Simulation summary

Formula, Symmetry, Theory, Calculated difference between the minimum direct gap and the fundamental gap with the TASK functional [eV]
ScCuSe2, #12, TASK, 0.06
CaRa2O3, #164, TASK, 0.13